Calculated properties

a free-standing (101) film of 4 cation layers cut from anatase (I41/amd) TiO2, 2×1 cell, with 1 H2O taken up on each face per 39 Å² cell / LDA on r2SCAN+rVV10 geometries (remark: not checked against measurements; these methods wrongly put other TiO2 phases below rutile) / energy relative to the bulk rutile (P42/mnm) phase and free H2O at 0 K 57.4 meV per cation / energy of the crystal that it was cut from relative to the bulk rutile (P42/mnm) phase -35.8 meV per cation
NiSi (Pnma), MnP-type structure, axes b < a < c, in shear on (010) along [001], other stresses relaxed / DFT-PBEsol (remark: not well converged with the k-mesh, so an early peak may not be real) / true shear stress (at 1.4% shear strain) 1.64 GPa / true shear stress (at 3.5% shear strain) 4.07 GPa / true shear stress (at 7% shear strain) 7.73 GPa / true shear stress (at 8.8% shear strain) 9.08 GPa / true shear stress (at 10.5% shear strain) 9.80 GPa / true shear stress (at 12.2% shear strain) 9.91 GPa
β-Si3N4(0001) surface with 6.0 NH2/nm² and 6.0 NH/nm², reaction N-BCl2* + N2H4 → N-BCl(NHNH2)* + HCl (co-reactant's ligand exchange; following N-H* + BCl3 → N-BCl2* + HCl; the grafted B is bonded to one NH of the surface), slab model with a 1.50 nm² lateral cell / RPBE//r2SCAN+rVV10 (remark: r2SCAN+rVV10 missed its lab check on barriers) / activation barrier (from the adsorbed state) 0.67 eV / transition-state energy (relative to the separated reactants) 0.28 eV / reverse barrier (from the adsorbed products) 0.37 eV / overall barrier (largest rise from any state to a later one, desorption included) 0.67 eV
bare Cu(111), intact adsorbed MoF6, coverage 1.14 per nm² / r2SCAN on r2SCAN+rVV10 geometries / work function with the adsorbate 5.91 eV
addition channel of the gas-phase MoOF4 + BCl3 reaction leading to Mo(BCl2O)ClF4 / ωB97M-V//ωB97X-D3(BJ) (remark: not checked against measurements) / transition-state enthalpy at 298 K (relative to the separated reactants, singlet path, step 2 of 2) 46.0 kJ/mol
m-ZrO2(-111) hydroxylated with 4.5 bridging OH nm⁻², reaction [C2H3O2]* + Hf(NMe2)4 → NMe2* + [C2H3O2]Hf(NMe2)3* (Hf(NMe2)4 = tetrakis(dimethylamido)hafnium) at a full inhibitor layer of acetic acid (bound by AcOH + OH* → C2H3O2* + H2O; 4.5 per nm²), less one molecule per cell,, 1.33 nm² of surface per supercell / optB88-vdW//r2SCAN+rVV10 (remark: not checked against measurements; in the adsorbed product the ligand only bridges to the surface) / reaction energy (from the separated reactants to the adsorbed products) -0.67 eV
•Ga≡N3 defect near the Al2SiO5/GaN(0001) interface, 0.9 Å into the GaN from interface 1, the Ga face, (0001), of GaN against Al2SiO5, total charge 0, reaction: Ga• + H2 → Ga-H + H / r2SCAN+rVV10 (remark: one path at one site in one model; the released atom ends up bonded, not free; not checked against measurements) / energy of the initial state relative to the neutral dangling bond alone and H2 in the gas 0.92 eV / energy of the transition state relative to the neutral dangling bond alone and H2 in the gas 1.53 eV / reaction energy from separated reactants to separated products 1.47 eV
decomposition of the HI adsorbate to H and I adatoms on mixed Al/Ir-terminated IrAl(110) / harmonic transition-state theory on RPBE//rev-vdW-DF2 (remark: the saddle is mainly another motion than the bond's breaking) / log10 of the forward rate constant in s⁻¹ (200 °C) 12.0 / log10 of the forward rate constant in s⁻¹ (300 °C) 12.0 / log10 of the forward rate constant in s⁻¹ (400 °C) 12.0 / log10 of the backward rate constant in s⁻¹ (300 °C, per site at unit coverages) -2.9 / log10 of the reaction probability per collision from the gas (300 °C) -2.4